Simulation summary

MgGe3Br8 in R-3m, #166 was studied in r2SCAN+rVV10, where its mean Bader charge (Mg) equals 1.71 e, its mean Bader charge (Ge) equals 1.00 e and its mean Bader charge (Br) equals -0.59 e.
Within DFT (r2SCAN), W3Fe in Cmmm, #65 is found to have a mean Bader charge (W) of 0.01 e and a mean Bader charge (Fe) of -0.03 e.
Within DFT (r2SCAN), Li3YBi2S6 in C2/m, #12 is found to have a mean Bader charge (Li) of 0.91 e, a mean Bader charge (Y) of 2.03 e, a mean Bader charge (Bi) of 1.38 e and a mean Bader charge (S) of -1.25 e.
Within DFT (r2SCAN), Y3Sn2Si2 in C2/m, #12 is found to have a mean Bader charge (Y) of 1.55 e, a mean Bader charge (Sn) of -1.31 e and a mean Bader charge (Si) of -1.02 e.
Within r2SCAN+rVV10, Ba3Bi2S7 in C2/m, #12 is found to have a mean Bader charge (Ba) of 1.50 e, a mean Bader charge (Bi) of 1.16 e and a mean Bader charge (S) of -0.97 e.
CaNiRuGe2 in I-4m2, #119 was studied in DFT (r2SCAN), where its mean Bader charge (Ca) equals 1.41 e, its mean Bader charge (Ni) equals -0.21 e, its mean Bader charge (Ru) equals -0.56 e and its mean Bader charge (Ge) equals -0.32 e.
Within DFT (r2SCAN), La2Mg16Zn in R3m, #160 is found to have a mean Bader charge (La) of 1.14 e and a mean Bader charge (Zn) of -1.76 e.
Within DFT (r2SCAN), Na2TbMoO4(PO4) in Ibca, #73 is found to have a mean Bader charge (Na) of 0.91 e, a mean Bader charge (Tb) of 2.29 e, a mean Bader charge (Mo) of 2.71 e, a mean Bader charge (P) of 3.88 e and a mean Bader charge (O) of -1.34 e.
BaRh3Pb6 in Cmcm, #63 was studied in DFT (r2SCAN), where its mean Bader charge (Ba) equals 1.25 e, its mean Bader charge (Rh) equals -0.55 e and its mean Bader charge (Pb) equals 0.07 e.
Within r2SCAN+U, InCr(BO3)2 in R-3, #148 is found to have a mean Bader charge (In) of 2.06 e, a mean Bader charge (Cr) of 1.96 e, a mean Bader charge (B) of 2.42 e and a mean Bader charge (O) of -1.48 e.
Y2TaNbGe2 in P-4m2, #115 was studied in DFT (r2SCAN), where its mean Bader charge (Y) equals 1.51 e, its mean Bader charge (Ta) equals 0.37 e, its mean Bader charge (Nb) equals 0.43 e and its mean Bader charge (Ge) equals -1.90 e.
Within DFT (r2SCAN), LaSc2Ge4 in Immm is found to have a mean Bader charge (La) of 1.43 e, a mean Bader charge (Sc) of 1.52 e and a mean Bader charge (Ge) of -1.12 e.
Cs2LiNbS4 in P-1, #2 was studied in r2SCAN+rVV10, where its mean Bader charge (Cs) equals 0.82 e, its mean Bader charge (Li) equals 0.89 e, its mean Bader charge (Nb) equals 1.92 e and its mean Bader charge (S) equals -1.11 e.
K2LiTa6O12(PO4)3 in P1, #1 was studied in DFT (r2SCAN), where its mean Bader charge (K) equals 0.93 e, its mean Bader charge (Li) equals 0.92 e, its mean Bader charge (Ta) equals 3.09 e, its mean Bader charge (P) equals 3.90 e and its mean Bader charge (O) equals -1.38 e.
Within r2SCAN+rVV10, Ba5Sb2O2 in P4/mmm, #123 is found to have a mean Bader charge (Ba) of 1.35 e, a mean Bader charge (Sb) of -1.89 e and a mean Bader charge (O) of -1.48 e.
Within DFT (r2SCAN), ScZr4N5 in I4/m, #87 is found to have a mean Bader charge (Sc) of 1.78 e, a mean Bader charge (Zr) of 2.01 e and a mean Bader charge (N) of -1.96 e.
Within r2SCAN+U, BaBiPuO6 in P-31c, #163 is found to have a mean Bader charge (Ba) of 1.70 e, a mean Bader charge (Bi) of 2.00 e, a mean Bader charge (Pu) of 2.72 e and a mean Bader charge (O) of -1.07 e.
Ba4AsI2Cl in P2/m, #10 was studied in r2SCAN+rVV10, where its mean Bader charge (Ba) equals 1.22 e, its mean Bader charge (As) equals -1.99 e, its mean Bader charge (I) equals -0.95 e and its mean Bader charge (Cl) equals -0.99 e.
Ce6PSe3S2 in C2/m, #12 was studied in DFT (r2SCAN), where its mean Bader charge (Ce) equals 1.56 e, its mean Bader charge (P) equals -1.92 e, its mean Bader charge (Se) equals -1.44 e and its mean Bader charge (S) equals -1.56 e.
Mg2Cu3Si in P63/mmc, #194 was studied in DFT (r2SCAN), where its mean Bader charge (Mg) equals 1.59 e, its mean Bader charge (Cu) equals -0.77 e and its mean Bader charge (Si) equals -0.88 e.
Within r2SCAN+rVV10, Rb2YAcSe4 in P2/m, #10 is found to have a mean Bader charge (Rb) of 0.79 e, a mean Bader charge (Y) of 1.99 e, a mean Bader charge (Ac) of 1.99 e and a mean Bader charge (Se) of -1.39 e.
Within DFT (r2SCAN), Ti8C3ON3 in R-3m is found to have a mean Bader charge (Ti) of 1.62 e, a mean Bader charge (C) of -2.02 e, a mean Bader charge (O) of -1.43 e and a mean Bader charge (N) of -1.83 e.
YAu8 in I4/mmm, #139 was studied in DFT (r2SCAN), where its mean Bader charge (Y) equals 1.88 e and its mean Bader charge (Au) equals -0.23 e.
Rb2HfAs2S6 in P-3, #147 was studied in r2SCAN+rVV10, where its mean Bader charge (Rb) equals 0.83 e, its mean Bader charge (Hf) equals 2.27 e, its mean Bader charge (As) equals 0.84 e and its mean Bader charge (S) equals -0.94 e.